Ag1 Br4 In1 [No. 14] by PBEsol+D3(BJ) → formation energy -0.94 eV/atom
As2 Se3 [No. 12], two-dimensional (2D) nanosheet, 4-layer stack by rev-vdW-DF2 → electron affinity 4.57 eV
(10-11) Ca2 P1 surface [No. 166], t_film = 14.2 Å by r²SCAN (remark: doubtful: it includes the strain energy of another functional's geometry) → surface energy 0.59 J/m2
Al1 N2 Ti1 [No. 156] by PET-OMat-S (machine-learned potential) (remark: without LO-TO splitting) → highest zone-center phonon 675 cm-1
Cu1 Sb1 Sr1 [No. 194], Ge dopant on a Sb site, sublattice concentration 1/8 by GGA-PBE (remark: doubtful) → substitution energy 0.76 eV
(10-10) Mo1 N2 Ta1 surface [No. 164], t_film = 9.9 Å by GGA-PBEsol → density of states within about 0.2 eV of the Fermi level 0.407 states/eV per atom
Mo1 S2, I dopant on a S site in a sheet, x_I = 12.5% by LDA (remark: doubtful) → work function 4.69 eV
S2 Ta1, neutral S vacancy in a sheet, +4% in-plane biaxial strain, 36-atom supercell by GGA-PBEsol (remark: doubtful: the moment doesn't fit the electron count, so bands are partly filled on this k-mesh) → net spin moment of the cell 1.168 μB, largest spin moment on one atom 0.085 μB
Hf1 Sn2, (0001)-cut slab, around 13 angstroms thick, outermost tin swapped out for gallium by GGA-PBE → work function 3.66 eV
(010) Al1 As3 In2 surface [No. 9], t_film = 12.8 Å by GGA-PBE → ionization potential 5.02 eV
Ba1 Nb1 O3 [No. 194] by AM05 → formation energy -2.95 eV/atom
Mg2Zn3Cd3O8 [Pm] by MACE-MPA-0+D3(BJ) (machine-learned potential) → bulk modulus 111 GPa
Cs2AgAlCl6 [Fm-3m], neutral Ag vacancy, 40-atom cell by PBE+D3(BJ) (remark: doubtful) → net spin moment of the cell 0.006 μB, largest spin moment on one atom 0.000 μB
Zn5Se2Te3 [R3m], (11-20) surface, 4.3 Å film by GGA-PBE → ionization potential 5.56 eV
Ag2 Sb2 Se1 Te3 [No. 139] by SevenNet-l3i5 (machine-learned potential) → bulk modulus 55 GPa
Ga2 In2 S1 Se3 [No. 156], Ge dopant on a Ga site (next to 1 In and 3 Se), at a (0001) biaxial strain of +1% (ordered structure's axes), site fraction 1/8 by GGA-PBE (remark: doubtful: it includes the strain energy of another functional's geometry) → substitution energy 1.37 eV
(010) As1 Ga1 In2 Sb2 surface [No. 44], t_film = 13.5 Å by r²SCAN → theoretical band gap 0.18 eV
P, substitutional Sb dopant in a sheet, x_Sb = 5.56% by WC (remark: doubtful) → ionization potential 5.95 eV
(0001) Co2 Fe1 surface [No. 164], t_film = 18.5 Å by PET-OMat-S (machine-learned potential) → surface energy 2.12 J/m2
ScGe2SbTe5 [P3m1] by r²SCAN (remark: doubtful: it includes the strain energy of another functional's geometry) → formation energy -0.43 eV/atom
rhombohedral GeSe [R3m], neutral Se-on-Ge antisite, 32-atom cell, Ge-rich by rev-vdW-DF2 → formation energy 1.89 eV
Al12 As1 P10 Sb1 [No. 38] by GGA-PBE → density 2.643 g/cm³, mean distance to the nearest neighbour 2.397 Å, lattice constant a 11.86 Å, lattice constant b 7.897 Å, lattice constant c 11.14 Å, mean distance from As to its 4 nearest neighbours 2.466 Å
(11-20) Al1 As1 P1 Tl1 surface [No. 156], t_film = 12.3 Å by r²SCAN → mean distance to the nearest neighbour 2.453 Å, distance between the film's outermost nuclei 11.35 Å, shortest distance between two atoms 2.324 Å
Bi2 Sb2 Se3 Te3 [No. 8] by PET-OMat-S (machine-learned potential) → bulk modulus 14 GPa